Computed values

clean ruthenium (0001) surface, methoxo(methyl)bis(methylcyclopentadienyl)hafnium adsorbed on a full inhibitor layer of butylphosphonic acid (bound by BuPO3H2 → PC4H10O3* + ½ H2; 5.7 per nm²), 1.57 nm² cell, gas at 10 Pa by transition-state theory on optB88-vdW//r2SCAN+rVV10 (remark: not checked against measurements; the reference layer relaxed to a lower form; with estimated vibrations) -> log10 of the equilibrium fractional coverage by the intact molecule, ignoring reactions (250 °C) -7.1
gas-phase dissociative ionization e⁻ + VMe → V + CH3⁺ + 2 e⁻ by CCSD(T)//ωB97X-D3(BJ) (remark: not checked against measurements; a ground state's spin is unsure) -> thermochemical threshold energy at 0 K 11.94 eV
Cu atom inserted into amorphous SrTiO3, charge +2, Fermi level at mid-gap, mean over cells' lowest sites by r2SCAN+rVV10 on r2SCAN geometries (remark: not checked against measurements; a learned potential made the glass) -> solution energy (against bulk Cu) 0.64 eV, solution energy (against a free Cu atom) -3.50 eV
single gas-phase pair of neutral Na and Cr atoms, lowest electronic state found, spin-unrestricted by scalar-relativistic r2SCAN -> expectation value of S² (0.45 Å apart) 0.76, expectation value of S² (0.5 Å apart) 3.75, expectation value of S² (0.6 Å apart) 3.76, expectation value of S² (0.7 Å apart) 3.76, expectation value of S² (0.8 Å apart) 0.76, expectation value of S² (0.9 Å apart) 3.80